{"formula": "Ti2Co3Ir", "sg": "R-3m, no. 166", "xc": "TM", "theoretical VBM–CBM gap [eV]": 0.0}